| Formula | Case | Functional | Remark | Result |
|---|---|---|---|---|
| clean W(110) surface | surface W atom (bonded to 10 W, and to Cl and Hf of the adsorbate; 0.1 Å above the adsorbate-free surface's top heavy atom; one of 3 alike) beside the adsorbed product of the step HfCl4 → HfCl3* + Cl*, surface coverage 0.88 nm⁻² | PBEsol ΔSCF on r²SCAN+rVV10 geometries | its lab check passed, but had no case like this; the product may have lower forms | BE(W 4f7/2) relative to the Fermi edge with single-line experimental calibration 31.27 eV; W 4f7/2 relative binding energy (substrate line set to zero) -0.12 eV |
| metal-insulator-metal structure with W(110) electrodes and an amorphous HfO$_2$ dielectric | W atom (bonded to 1 O at 2.29 Å, 10 W at 2.60 to 3.35 Å and 1 Hf at 2.73 Å; in the electrode's outer plane) in a stack | LAK ΔSCF on r²SCAN geometries | atoms' shifts narrowly missed their lab check; one small model of the interface; the stack has a lower, rebuilt form | W 4f7/2 XPS peak position in binding energy (E$_F$ = 0, calibrated to one measured peak) 30.86 eV; W 4f core-level shift relative to the mean binding energy inside the electrode -0.30 eV |
| orthorhombic Hf$_{0.5}$Zr$_{0.5}$O$_2$ MIM structure (W(001) electrodes, O excess of 6.0 atoms/nm²) | W atom (bonded to 4 O at 1.95 to 2.09 Å and 3 W at 2.67 to 3.29 Å; bonded to the added O; in the electrode's outer plane that the polarization points away from) at interstitial O (in the electrode's outer plane that the polarization points away from) in a stack | r²SCAN ΔSCF | atoms' shifts narrowly missed their lab check; one small model of the interface; the stack has a lower, rebuilt form | W 4f7/2 XPS peak position in binding energy (E$_F$ = 0, calibrated to one measured peak) 32.49 eV; shift in the tungsten 4f binding energy from its average in the interior of the electrode in the structure without the defect 1.50 eV |
| clean Mo(110) surface | W atom (in F3W; bonded to 3 F, and to 2 Mo of the surface) of the adsorbed product of the step WF4* → WF3* + F* (earlier: WF6 dissociates at its bond to F, then the fragment gives F to the face), surface coverage 0.89 nm⁻² | PBEsol ΔSCF on r²SCAN+rVV10 geometries | its lab check passed, but had no case like this; its calibration, in a metal, may not carry over; the product may have lower forms; less sure for a transition metal in a compound | BE(W 4f7/2) relative to the Fermi edge with single-line experimental calibration 31.93 eV |